Simulation summary

PBEsol gives Fe$_{4}$PtNi [Cmmm] (ε$_{biax}$ = +0.8% in the (001) plane) a magnetic moment of 1.85 μB/atom. SevenNet-l3i5 (machine-learned potential) gives BaYMn$_{4}$P$_{4}$ [P4/mmm] (remark: without LO-TO splitting) a highest zone-center phonon of 376 cm-1. SOGGA11 gives Hf$_{4}$Nb$_{3}$C$_{6}$ [R$\bar{3}$m] a formation energy of -0.72 eV/atom. rev-vdW-DF2 predicts that GaBr2I [C2/m] has a formation energy of -0.89 eV/atom.